Within DFT (r2SCAN), Co2Ir (space group Cmcm, no. 63) is found to have an average Bader volume of Co of 10.1 Å3 and an average Bader volume of Ir of 16.3 Å3.

Within DFT (r2SCAN), Fe4NiPd2Pt2 (space group C2/m, no. 12) is found to have a number of electrons in occupied 5d states per Pt atom of 9.1 and an occupied Pt 5d band center relative to the Fermi level of -3.83 eV.

Within DFT (r2SCAN), Mn3SnC (space group Pm-3m, no. 221) is found to have a calculated band gap of 0.00 eV.

Within DFT (r2SCAN), FePd3 (space group I4/mmm, no. 139) is found to have an atomic volume of 14.4 Å3/atom.

Within DFT (r2SCAN), α-Zn3(PO4)2 (space group C2/c, no. 15) is found to have a stiffness coefficient c11 of 89.7 GPa, a stiffness coefficient c12 of 41.0 GPa, a stiffness coefficient c13 of 20.3 GPa, a stiffness coefficient c22 of 100 GPa, a stiffness coefficient c23 of 34.5 GPa and a stiffness coefficient c33 of 32.4 GPa.

WS2 (space group P-6m2) was studied in r2SCAN+rVV10, where its minimum tungsten–sulfur bond distance d_min equals 2.41 angstrom.

Within DFT (r2SCAN), Cu4Zn5 (space group I4/mmm) is found to have a ħω_p of 8.82 eV, an RMS Fermi velocity of 12.5 ×10⁵ m/s, a ρ0 × λ of 8.26 ×10⁻¹⁶ Ω m², a minimum plasma frequency of 8.61 eV, a Drude plasma energy (maximum over directions) of 8.92 eV and a ρ0λ along the best axis of 8.16 ×10⁻¹⁶ Ω m².

Within DFT (r2SCAN), Y2Co5Ga4 (space group Fmmm) is found to have an E_f of -0.28 eV per atom.